Computed values

crystal & space group & system & method & energy relative to the rocksalt structure [meV/atom] \\
\hline
tin monotelluride & P6$_{3}$/mmc, hexagonal & - & DFT-PBEsol & 174.7 \\
baria & P6$_{3}$/mmc, hexagonal & wurtzite starting geometry & RPA@r²SCAN & 58.18 \\